Computed values

HSE12s gives the (001) surface of CdHgTe2 in Pnma (12.0 Å film) an electron affinity χ of 3.6 eV.
DFT (LDA) predicts that an atomically thin sheet of ScSbSeTe2 has an electron affinity χ of 4.6 eV.
GAM gives I at the Br position (IBr) in a sheet of YFBr2 (1-in-18 replacement) an electron affinity χ of 3.6 eV.
DFT (r2SCAN) predicts that a (010) film of Ga2PAs (about 14 Å thick ({11-20} on the underlying hexagonal axes), with Sb for the outermost As) has an electron affinity χ of 4.2 eV.